Simulation summary

* 4H-silicon carbide (P6_3mc), carbon vacancy neighboring a titanium dopant on a silicon site, 4H polytype, charge -1, spin 1/2, on the hexagonal site of C and the quasi-cubic site of Si, about Cs symmetry, nucleus: Ti with 3 C at 2.07 to 2.19 Å and 1 Si at 2.63 Å, part of the defect and with the most spin: HSE06 (remark: transition-metal guests' couplings missed their lab check; the orbital term is left out, and may be large) axial ⁴⁷Ti hyperfine coupling b (A∥ = a + 2b) -8.59 MHz
* baddeleyite-type hafnium oxide, titanium dopant on a hafnium site, charge +1, spin 1/2, about C1 symmetry, nucleus: Ti with 7 O at 1.88 to 2.24 Å, part of the defect, 2.07 Å from the atom with the most spin: DD-PBE0 on HSE06 geometries (remark: transition-metal guests' couplings missed their lab check; the orbital term is left out, and may be large) axial ⁴⁷Ti hyperfine coupling b (A∥ = a + 2b) -0.27 MHz
* beta-Si3N4 (P63/m), Ti on Si's site next to interstitial H, charge 0, spin 1/2, about Cs symmetry, nucleus: Ti with 5 N at 1.91 to 2.54 Å and 1 H at 2.32 Å, part of the defect and with the most spin: HSE06 (remark: transition-metal guests' couplings missed their lab check; the orbital term is left out, and may be large) axial ⁴⁷Ti hyperfine coupling b (A∥ = a + 2b) 13.4 MHz
* wurtzite GaN (P63mc), interstitial Ti, charge +2, spin 1, about C3v symmetry, nucleus: Ti with 6 N at 2.12 to 2.34 Å and 6 Ga at 2.34 to 2.65 Å, part of the defect and with the most spin: HSE06 (remark: transition-metal guests' couplings missed their lab check; the orbital term is left out, and may be large) axial ⁴⁷Ti hyperfine coupling b (A∥ = a + 2b) 3.99 MHz
* rutile titanium dioxide, oxygen vacancy, charge +1, spin 1/2, about Cs symmetry, nucleus: Ti with 6 O at 1.91 to 1.99 Å, 3.51 Å from the atom with the most spin: PBEsol on HSE06 geometries (remark: hardly checked against measurements for such a metal; the defect's images may have set the spin's place; its structure isn't quite that of the measured centre; the orbital term is left out, and may be large) axial ⁴⁷Ti hyperfine coupling b (A∥ = a + 2b) -0.48 MHz